First-principles data

## the reaction Ru(EtCp)2* → Ru(EtCp)* + (EtCp)* on Ru(10-11)
RPBE//rev-vdW-DF2 results
remark: the saddle is mainly another motion than the bond's breaking; the reactant is unbound in this method, so this means little
activation barrier from the adsorbed reactant: 1.43 eV